Q: What does optB88-vdW//rev-vdW-DF2 give for the reaction cyclo[CH(SiI₃)CHCHCHCH]* → (Cp)* + SiI₃* on Si-terminated TaSi₂(101̄2) (remark: not checked against measurements)?
A: The reaction energy with each species adsorbed separately is -0.62 eV.

Q: What does rev-vdW-DF2//r2SCAN+rVV10 give for the reaction O-[C5H13O2Si]* + HfCp2Me2 → O-Hf(C5H5)2Me* + [C5H13O2Si]Me* (HfCp2Me2 = bis(cyclopentadienyl)dimethylhafnium) at a full inhibitor layer of trimethoxy(propyl)silane (bound by Si(nPr)(OMe)3 + H* → SiC5H13O2* + CH4O; 2.5 per nm²), less one molecule per cell, on amorphous HfO₂ surface with an OH density of 6.7 nm⁻² (1.19 nm² periodic slab model) (remark: not checked against measurements; one patch of a glass that a learned potential made)?
A: The energy of the adsorbed products relative to the separated reactants is -0.12 eV.

Q: What does optB88-vdW//rev-vdW-DF2 give for decomposition of adsorbed Ru(CO)₄ to adsorbed Ru(CO)₃ and adsorbed CO on Ru(0001) with 7.9 preadsorbed O atoms per nm² (periodic surface cell of 1.02 square nanometres) (remark: this method puts whole depositions too far uphill)?
A: The reaction energy with each species adsorbed separately is -0.17 eV.

Task: estimate the rev-vdW-DF2//r2SCAN+rVV10 result for the reaction [C5H7O2]* + MoO2Cl2 → Cl* + [C5H7O2]MoO2Cl* at a full inhibitor layer of acetylacetone (enol) (bound by Hacac + OH* → C5H7O2* + H2O; 3.6 per nm²), less one molecule per cell, on amorphous Al₂O₃ surface with an OH density of 7.2 nm⁻² (1.11 nm² periodic slab model) (remark: not checked against measurements; a surface atom is drawn up, over an unknown barrier; one patch of a glass that a learned potential made; the slab has a lower form).
Answer: energy of the adsorbed products relative to the separated reactants -0.10 eV

Q: What does r2SCAN+rVV10//rev-vdW-DF2 give for the surface reaction Al(CH₂CHCH₂)(CH₃)_ads → Al(CH₂CHCH₂)_ads + CH₃_ads at the Al/Ni-terminated (110) surface of NiAl (remark: this method puts whole depositions too far uphill)?
A: The reaction energy with each species adsorbed separately is 0.37 eV.

Q: What does optB88-vdW//rev-vdW-DF2 give for the surface reaction AlH(CH₃)₂I_ads → AlH(CH₃)I_ads + CH₃_ads at the Al/Sc-terminated (111) surface of Al₃Sc (remark: this method puts whole depositions too far uphill)?
A: The reaction energy with each species adsorbed separately is 0.01 eV.

Task: estimate the optB88-vdW//r2SCAN+rVV10 result for the reaction O-H* + Ru(tmm)(CO)3 → O-Ru(CO)3(tmm·H)* (Ru(tmm)(CO)3 = tricarbonyl(trimethylenemethane)ruthenium) at a full inhibitor layer of butyl(dimethylamino)dimethylsilane (bound by SiMe2(nBu)(NMe2) + H* → SiC6H15* + C2H7N; 2.1 per nm²) on amorphous SiO₂ surface with an OH density of 4.1 nm⁻² (1.45 nm² periodic slab model) (remark: not checked against measurements; one patch of a glass that a learned potential made; the slab has a lower form).
Answer: energy of the adsorbed products relative to the separated reactants -0.03 eV

Q: What does RPBE//rev-vdW-DF2 give for the reaction TiCpCl2* → TiCpCl* + Cl* on Al-terminated Al3Ti(110) (remark: this method puts whole depositions too far uphill)?
A: The reaction energy with each species adsorbed separately is 0.15 eV.

Task: estimate the rev-vdW-DF2 result for the reaction C2* → 2 C* on Co/Si-terminated CoSi2(110) (remark: not checked against measurements).
Answer: reaction energy with each species adsorbed separately 0.64 eV

Q: What does rev-vdW-DF2 on r2SCAN+rVV10 geometries give for the reaction Si-O + HBr → Si-Br + H-O of one molecule with one Si-O bond in organosilicate glass (SiCOH) in porous form (methyl:Si = 2:3, cell formula Si₂₇C₁₈O₄₅H₅₄) (3-bond average, typical sites) (remark: the same calculation in r2SCAN+rVV10 missed its lab check on reaction energies; the glass is a bond-switching model)?
A: The energy change on reaction, starting from the free gas and the gas-free glass (negative when favoured) is 0.32 eV.

Q: What does r2SCAN+rVV10//rev-vdW-DF2 give for the reaction Rh(EtCp)(CO)2* + O* → Rh(EtCp)(CO)* + CO2* on Rh(111) (remark: this method puts whole depositions too far uphill; the slab's lower magnetic state isn't used)?
A: The reaction energy with each species adsorbed separately is 0.55 eV.

Task: estimate the RPBE//rev-vdW-DF2 result for the surface reaction Rh(PF₃)₃_ads → Rh(PF₃)₂_ads + PF₃_ads at the Al/Rh-terminated (110) surface of RhAl (remark: this method puts whole depositions too far uphill).
Answer: reaction energy with each species adsorbed separately -0.85 eV